Crystal, Space group, Case, Theory, Ionization potential [eV]
SnCdCu2Se2S2, "Fmm2, no. 42", "(010) facet, terminated by CdSnSe2 over S, from the bulk band edges", hybrid DFT (HSE06), 5.64
MoIn6O12, "R-3, no. 148", "(10-11) facet, terminated by InO2 over In, from the bulk band edges", hybrid DFT (HSE06), 7.88
Ba2CuO6H6, "P21/c, no. 14", "(001) facet, terminated by half a plane of H over O, from the bulk band edges", hybrid DFT (HSE06), 5.24
CuBiF6, "R-3, no. 148", "(01-12) facet, terminated by F over 2 F, from the bulk band edges", DFT (r2SCAN), 8.34
BaFe2P4O14, "P-1, no. 2", "(001) facet, terminated by half a plane of Ba over O, from the bulk band edges", r2SCAN+U, 7.98
Cu2Ga2Se3S, C2, "(11-1) surface, ending in CuGaSeS over GaSe2, from the bulk band edges", hybrid DFT (HSE06), 5.75
LaSeCl, "Pnma, no. 62", "(100) facet, terminated by Se over Cl, from the bulk band edges", r2SCAN+rVV10, 6.70
GaZnAgS3, "Cm, no. 8", "(010) facet, terminated by GaZnAgS3 over GaZnAgS3, from the bulk band edges", hybrid DFT (HSE06), 6.10
Pb3SnTe4, P4/mmm, "(111) surface, ending in half a plane of SnTe over PbTe, from the bulk band edges", r2SCAN+rVV10, 4.29
C20H24N2O14Rb2, "P-1, no. 2", "(010) facet, terminated by H over 2 H, from the bulk band edges", r2SCAN+rVV10, 6.29
alpha-AgF2, Pbca, "(001) surface, ending in F over Ag, from the bulk band edges", DFT (r2SCAN), 7.46
Nb3Cl8, "P-3m1, no. 164", "(0001) facet, terminated by 3 Cl over Cl, from the bulk band edges", hybrid DFT (HSE06), 5.17
ordered In0.5Al0.5N, "Pna21, no. 33", "(110) facet, terminated by In over N, from the bulk band edges", DFT (r2SCAN), 5.73
In2GeTe, "I-42d, no. 122", "(110) facet, terminated by In over GeTe, from the bulk band edges", r2SCAN+rVV10, 4.81
MgP2, "P43212, no. 96", "(100) facet, terminated by 2 P over Mg, from the bulk band edges", DFT (r2SCAN), 5.49
Sb3AsTe6, P21/m, "(10-1) surface, ending in Te over As, Te and Sb, from the bulk band edges", hybrid DFT (HSE06), 4.89